Simulation summary

## zinc-blende AlP in F-43m, no. 216, (110) facet, film thickness 13.5 Å
HSE03 results
ionization energy: 6.06 eV